Computed values

- the reaction CHCHCHCCH* + O* → CHCCHCHC* + OH* on Ru(10-11): rev-vdW-DF2 C–H distance in the transition state, breaking bond 1.39 Å, transition-state H–O distance for the bond being formed 1.35 Å, imaginary frequency of the transition state (magnitude, rigid slab) 1464 1/cm, net QTAIM charge on the adsorbate in the transition state -1.66 e, ΔZPE‡ (forward) -0.11 eV